{"compound": "low-density a-InGaZnO4 (ρ = 4.75 g/cm³)", "system": "Ga atom (bonded to 4 O at 1.81 to 1.93 Å), defect-free, quenched sample 1", "method": "HSE06 on r²SCAN geometries", "remark": "such values missed their lab check; a learned potential made the glass", "quadrupole coupling C_Q of ⁷¹Ga [MHz]": 18.9}